Simulation summary

Task: estimate the r2SCAN result for B$_2$InRh$_5$Zr$_2$ in No. 127.
Answer: number of electrons in occupied 4d states per Zr atom 2.8, zirconium 4d band centre (filled states only, Fermi level at zero) -3.35 eV, number of electrons in occupied 4d states per Rh atom 8.2, rhodium 4d band centre (filled states only, Fermi level at zero) -3.53 eV, number of electrons in occupied 5s states per In atom 1.0 and indium 5s band centre (filled states only, Fermi level at zero) -7.13 eV

Task: estimate the r2SCAN result for Mn$_2$Se$_4$W in No. 1.
Answer: elastic modulus c$_{11}$ 89.8 GPa, elastic modulus c$_{12}$ 13.7 GPa, elastic modulus c$_{13}$ 4.6 GPa, elastic modulus c$_{22}$ 83.5 GPa, elastic modulus c$_{23}$ 8.3 GPa and elastic modulus c$_{33}$ 82.4 GPa

Q: What does r2SCAN give for Ba$_2$CaH$_6$O$_{16}$P$_4$ in No. 14?
A: The energy spacing of the two uppermost valence bands is 0.00 eV.

Task: estimate the r2SCAN result for Cu$_6$Si$_4$Sr in No. 187.
Answer: DOS at E$_F$ 0.32 per eV per atom

Task: estimate the r2SCAN+U result for Cl$_2$MnO$_6$Sb$_4$ in No. 19.
Answer: E$_{form}$ -1.55 eV/atom

Q: What does r2SCAN+rVV10 give for ClGaS in No. 31?
A: The DOS effective mass m*$_{DOS}$ (holes) is 3.6 m_0, the hole effective density of states (Nv) at 300 K is 1.7e+20 cm^-3 and the energy spacing of the two uppermost valence bands is 0.00 eV.

Q: What does r2SCAN give for S$_6$ScSr$_2$Ta in No. 14?
A: The compression modulus is 76 GPa.

Q: What does r2SCAN+U give for AmFe$_4$Gd$_3$O$_{12}$ in No. 6?
A: The m*$_{DOS}$ (electrons) is 6.7 m_0, the conduction-band effective DOS at 300 K is 4.3e+20 cm^-3, the ΔE to next CB (same spin) is 0.73 eV, the energy distance to the bottom of the conduction band of opposite spin is 0.80 eV, the DOS effective mass m*$_{DOS}$ (holes) is 16 m_0 and the hole effective density of states (Nv) at 300 K is 1.6e+21 cm^-3.

Task: estimate the r2SCAN result for YTa2Ru2 in I4/mmm.
Answer: ω$_p$ 3.43 eV, √⟨v_F²⟩ 3.89 ×10⁵ m/s, ρ$_0$ × λ 16.9 ×10⁻¹⁶ Ω m², plasma frequency along the direction where it is lowest 3.39 eV, maximum plasma energy ħω_p 3.44 eV and resistivity scaling figure of merit ρλ for the best axis 16.8 ×10⁻¹⁶ Ω m²

Q: What does r2SCAN give for LaPt5Sn2 in Immm?
A: The ω$_p$ is 3.57 eV, the √⟨v_F²⟩ is 4.10 ×10⁵ m/s, the ρ$_0$ × λ is 17.8 ×10⁻¹⁶ Ω m², the plasma frequency along the direction where it is lowest is 3.51 eV, the maximum plasma energy ħω_p is 3.60 eV and the resistivity scaling figure of merit ρλ for the best axis is 16.3 ×10⁻¹⁶ Ω m².

Q: What does r2SCAN give for CoAuSe2 in P21/m?
A: The CIELAB lightness L* is 73, the CIE 1976 a* coordinate is -3, the b* coordinate in CIELAB colour space is 8 and the chroma in the CIE L*a*b* colour space is 9.

Q: What does r2SCAN give for CrH$_7$K$_3$ in No. 42?
A: The m*$_{DOS}$ (electrons) is 1.7 m_0, the conduction-band effective DOS at 300 K is 5.4e+19 cm^-3, the ΔE to next CB (same spin) is 0.32 eV, the DOS effective mass m*$_{DOS}$ (holes) is 31 m_0, the hole effective density of states (Nv) at 300 K is 4.4e+21 cm^-3 and the separation of the two highest valence bands in the VBM spin channel is 0.00 eV.